We ran GGA-PBEsol on InGaAlAs3 in Cm and found that its shortest As–neighbor distance in the first coordination shell is 2.449 Å and its longest As–neighbour distance in the first coordination sphere is 2.636 Å.
We ran GGA-PBEsol on LiCu4PAs2 in #123 (at 4 GPa) (remark: doubtful) and found that its shortest As–neighbor distance in the first coordination shell is 2.378 Å.